Computed values

Within HSE06 hybrid DFT, Fe-site As (AsFe) in rhombohedral BiFeO3 (R3c, no. 161) (1 in 8) is found to have a substitutional energy of 2.99 eV.
Ba substituting for La (site 1 of 2) in MgLa3In12 (P4/mmm) (1 in 6) was studied in r2SCAN meta-GGA, where its substitutional energy equals 1.13 eV.
The (010) face of intermetallic Pd5Au2Zn2 (C2/m, no. 12) (4.0 Å film) was studied in HSE06 hybrid DFT (remark: doubtful: it includes the strain energy of another functional's geometry), where its specific surface energy equals 1.33 J/m^2.
Within BEEF-vdW, O-site Se (SeO) (site 2 of 5) in Y3WO7 (yttrium tungsten oxide) (C2221, no. 20) (1 in 28) is found to have a D(E) averaged from about 0.4 eV below to about 0.4 eV above E_F of 0.059 states/eV per atom.